With r2SCAN-D4/SMD//B3LYP-D4, we obtain for Ge-Ge bond oxidation by HO2⁻ in water (Ge cluster model GeF3-GeH3) (3 further explicit waters, etchant at 1 mol/L, multistep oxidation) (remark: this method missed its lab check; no saddle was found, so a constrained structure stands in for it; in ωB97M-V/SMD it lies below a neighboring minimum, so is no barrier from that side) a Gibbs energy of the first transition state relative to the separated reactants (Ge-O forms, 25 °C) of 16.8 kJ/mol.

Calculations on the aqueous cleavage of the Si-O bond of Si(OH)2-O in the ring Si(OH)2O(SiH2O)3 (a cluster model of SiO2) by water (helped by H3PO4) (3 further explicit waters, etchant at 1 mol/L, associative path) with r2SCAN-D4/SMD//B3LYP-D4 (remark: this method missed its lab check; in ωB97M-V/SMD it lies below a neighboring minimum, so is no barrier from that side) yield a Gibbs energy of the first transition state relative to the separated reactants (Si-O forms and H transfer, 25 °C) of 68.5 kJ/mol and a Gibbs energy of the second transition state relative to the separated reactants (H transfer, 25 °C) of 74.1 kJ/mol.

Calculations on the aqueous oxidation of the Si-Si bond of Si(SiH3)2(OH)-SiH3 (a cluster model of silicon) by H2O2 (2 further explicit waters, etchant at 1 mol/L, multistep oxidation) with DLPNO-CCSD(T)/CBS//B3LYP-D4 plus ωB97M-V/SMD solvation (remark: this method missed its lab check; in ωB97M-V/SMD it lies below a neighboring minimum, so is no barrier from that side) yield a Gibbs energy of the first transition state relative to the separated reactants (Si-O forms and 2 H transfers, 25 °C) of 101.1 kJ/mol.

With PBE0-D3(BJ)/SMD//B3LYP-D4, we obtain for the aqueous cleavage of the Si-N bond of SiF3-NHSiH3 (a cluster model of silicon nitride) by H3PO4 with H3O⁺ (3 further explicit waters, etchant at 1 mol/L, its parts already together, associative path) (remark: this method missed its lab check; in ωB97M-V/SMD it lies below a neighboring minimum, so is no barrier from that side) a Gibbs energy of the first transition state relative to the separated reactants (Si-O forms, 25 °C) of 29.8 kJ/mol.

Calculations on the aqueous oxidation of the Ge-Si bond of GeF3-SiH3 (a cluster model of SiGe) by H2O2 (3 further explicit waters, etchant at 1 mol/L, multistep oxidation) with ωB97M-V/SMD//B3LYP-D4 (remark: this method missed its lab check; no saddle was found, so a constrained structure stands in for it) yield a Gibbs energy of the first transition state relative to the separated reactants (Si-O forms, Ge-Si breaks and 2 H transfers, 25 °C) of 27.8 kJ/mol.

With DLPNO-CCSD(T)/CBS//B3LYP-D4 plus ωB97M-V/SMD solvation, we obtain for the aqueous cleavage of the Si-Si bond of SiF3-SiH3 (a cluster model of silicon) by F⁻ (3 further explicit waters, etchant at 1 mol/L, associative path) (remark: this method missed its lab check; no saddle was found, so a constrained structure stands in for it; in ωB97M-V/SMD it lies below a neighboring minimum, so is no barrier from that side) a Gibbs energy of the first transition state relative to the separated reactants (Si-F forms, 25 °C) of 35.2 kJ/mol.

With PBE0-D3(BJ)/SMD//B3LYP-D4, we obtain for the aqueous cleavage of the Ge-Ge bond of GeH2(GeH3)-GeH3 (a cluster model of germanium) by F⁻ with NH4⁺ (3 further explicit waters, etchant at 1 mol/L, its parts already together, direct path with no adduct) (remark: this method missed its lab check; no saddle was found, so a constrained structure stands in for it) a Gibbs energy of the first transition state relative to the separated reactants (Ge-F forms and Ge-Ge breaks, 25 °C) of 144.6 kJ/mol and a Gibbs energy of the second transition state relative to the separated reactants (Ge-O forms, 25 °C) of 150.5 kJ/mol.

With ωB97M-V/SMD//B3LYP-D4, we obtain for W–O bond cleavage in WO2(OH)-OWO2OH (WO3 cluster model) by two HF molecules in aqueous solution (3 further explicit waters, etchant at 1 mol/L, its parts already together, a path on which the metal first binds the new group) (remark: this method missed its lab check; in ωB97M-V/SMD it lies below a neighboring minimum, so is no barrier from that side; includes the metal's uptake of water; the metal may hold too few waters; forms with a further bridge, which can be much lower, were left out) a Gibbs energy of the first transition state relative to the separated reactants (W-F forms, 25 °C) of 13.6 kJ/mol.

With ωB97M-V/SMD//B3LYP-D4, we obtain for the aqueous reaction of the HF2⁻ ion with Ge(OH)3-NHGe(OH)3 (a model cluster for the oxidised surface of germanium nitride) that breaks the Ge–N bond (3 further explicit waters, etchant at 1 mol/L, associative path) (remark: this method missed its lab check; in ωB97M-V/SMD it lies below a neighboring minimum, so is no barrier from that side) a Gibbs energy of the first transition state relative to the separated reactants (Ge-F forms, 25 °C) of 17.5 kJ/mol.

Calculations on the SiF3-OSiH3 + OH⁻ + N(CH3)4⁺ reaction (aqueous, Si-O cleavage, SiO2 cluster model) (3 further explicit waters, etchant at 1 mol/L, its parts already together, associative path) with r2SCAN-D4/SMD//B3LYP-D4 (remark: this method missed its lab check; no saddle was found, so a constrained structure stands in for it; in ωB97M-V/SMD it lies below a neighboring minimum, so is no barrier from that side) yield a Gibbs energy of the first transition state relative to the separated reactants (Si-O forms and H transfer, 25 °C) of 25.4 kJ/mol.

With r2SCAN-D4/SMD//B3LYP-D4, we obtain for the aqueous oxidation of the Si-H bond of SiH2(GeH3)-H (a cluster model of SiGe) by H2O2 (3 further explicit waters, etchant at 1 mol/L, multistep oxidation) (remark: this method missed its lab check; in ωB97M-V/SMD it lies below a neighboring minimum, so is no barrier from that side) a Gibbs energy of the first transition state relative to the separated reactants (Si-O forms and 2 H transfers, 25 °C) of 81.9 kJ/mol.

With ωB97M-V/C-PCM//B3LYP-D4, we obtain for the aqueous cleavage of the Si-Br bond of SiH2(SiH3)-Br (a cluster model of silicon after a halogen's etch) by HF (3 further explicit waters, etchant at 1 mol/L, associative path) (remark: this method missed its lab check; in ωB97M-V/SMD it lies below a neighboring minimum, so is no barrier from that side) a Gibbs energy of the first transition state relative to the separated reactants (Si-F forms and 2 H transfers, 25 °C) of 33.6 kJ/mol.